r2SCAN+rVV10 run on NaMn(SCN)3·3H2O (P-3, no. 147) finished: AFM ordering temperature (TN) = 39 K, mean-field ordering temperature = 108 K, Curie–Weiss temperature = -108 K, magnon energy bandwidth = 11 meV, highest magnon speed = 6.9 km/s